First-principles data

DyAgCu3Au in R3m; GGA-PBEsol (remark: doubtful); D(E) averaged from about 0.2 eV below to about 0.2 eV above EF 1.461 states/eV per atom
UO3 in P6/mmm; r²SCAN; hole eff. mass (directional harmonic avg.) 0.805 mₑ; median photon energy hν for optical transitions 3.571 eV
Ti3Ru2Cu in P4/mmm, +2.4% uniaxial strain along [001]; GGA-PBEsol; mean atomic volume 14 Å³/atom
SmRhP in I41md; HSE; mean atomic volume 19 Å³/atom
Mg2AlO4 in #139; r²SCAN+D3(BJ); D(E) averaged from about 0.2 eV below to about 0.2 eV above EF 0.555 states/eV per atom
GeBi6Te10 in #166; r²SCAN+D3(BJ); hole eff. mass (directional harmonic avg.) 0.169 mₑ
NiCu4 in #84; GGA-PBEsol; heat of formation 0.0 eV per atom
Fe5Ni7 in #65; r²SCAN; theoretical density 8.610 g/cc; mean NN distance 2.484 Å; lattice constant a 5.066 Å; length of lattice vector b 15.18 Å; lattice parameter c 3.461 Å; mean bond length between the Fe site and its 12 nearest neighbours 2.510 Å